First-principles data

Chevrel phase CaMo₆S₈, I-for-S substitution (I_S) (next to 1 Ca and 3 Mo), 12.5% I substitution
functional: GGA-PBEsol
mean density of states in a window of roughly ±0.4 eV centred on E_F: 0.430 states/eV per atom

BeHg₄S₅ (space group I4̄, #82)
functional: r²SCAN
cell volume per atom: 23.2 Å3/atom

Hf₃FeRh₂ (space group P4/mmm, #123), (110) facet, 8.8 Å thick layer
functional: r²SCAN
spin polarization near E_F: -6.23 %

MgNi₂Pd₂Ag₄ (space group Immm, #71)
functional: r²SCAN
crystal density: 9.593 g/cm³
average nearest-neighbour interatomic distance: 2.679 Å
a-axis length: 3.892 Å
lattice parameter b: 8.328 Å
c: 8.395 Å
average distance from Pd to its 12 nearest neighbors: 2.749 Å

YAlC (space group Cmcm, #63), (110) facet, 16.2 Å thick layer
functional: r²SCAN+SOC
electron work function: 3.23 eV

Ti₆IrGe₂ (space group P6̄2m, #189), neutral Ge monovacancy (V_Ge), calculated in a cell of 27 atoms
functional: r²SCAN
average outward breathing displacement of the defect's nearest neighbours: 0.026 Å
maximum host-atom displacement: 0.166 Å

CoNi3Cu2Al6 (space group Amm2), neutral Cu vacancy (14-fold site), 24-atom cell
functional: MS-PBEl
mean density of states in a window of roughly ±0.4 eV centred on E_F: 0.409 states/eV per atom

BaMg₂O₃ (space group Immm, #71), (100) facet, 8.9 Å thick layer
functional: HSE
calculated E_g: 3.57 eV

WAl₅ (space group P6₃22, #182), As-for-Al substitution (As_Al) (site 2 of 3), 1 in every 40 substituted
functional: GGA-PBEsol
mean density of states in a window of roughly ±0.4 eV centred on E_F: 0.228 states/eV per atom

V5Se4 (space group I4/m), Lu substituting for V (12-fold site), 1 in 15
functional: MS1
mean density of states in a window of roughly ±0.4 eV centred on E_F: 0.667 states/eV per atom

Y₆RuGa₂ (space group P6̄2m, #189)
functional: SevenNet-l3i5 (machine-learned potential)
formation enthalpy: -0.48 eV/atom

MnCo₄Al₃ (space group R3̄m, #166)
functional: r²SCAN
crystal density: 6.761 g/cm³
average nearest-neighbour interatomic distance: 2.445 Å
average distance from Al to its 8 nearest neighbors: 2.454 Å